Computed values

TiTaN2 in I4_1/amd, interstitial niobium diffusion, alloy with ordered site occupancies by RPBE on r2SCAN geometries (remark: not checked against measurements) → Em (3D) 1.80 eV, formation energy of the highest transition state for Nb migration, referenced to bulk Nb 9.72 eV, E_int − E_min, with E_int for the true interstitial and E_min for the lowest-energy form, on a host site 0.61 eV, interstitial migration energy Em along a path that never takes a substitutional site 1.19 eV
NbC in Fm-3m, titanium diffusion via vacancies, substituting for Nb, as a complex with a vacant Nb site by HSE06 on r2SCAN geometries (remark: not checked against measurements; a hybrid on so coarse a k-mesh is unreliable in a metal; activation energies built on it missed their lab check) → Em (3D) 4.96 eV
diffusion of the pair of substitutional Co and a vacancy on Cu sites in bulk θ-CuAl2 by RPBE (remark: not checked against measurements) → migration energy barrier 1.87 eV
MoC in P-6m2, beryllium diffusion via vacancies, substituting for Mo, as a complex with a vacant Mo site by r2SCAN (remark: not checked against measurements; activation energies built on it missed their lab check) → activation energy for migration within the (001) plane 2.53 eV, upper bound on the 3D migration barrier 3.42 eV, highest saddle-point energy for solute jumps, relative to the most stable solute–vacancy pair 0.35 eV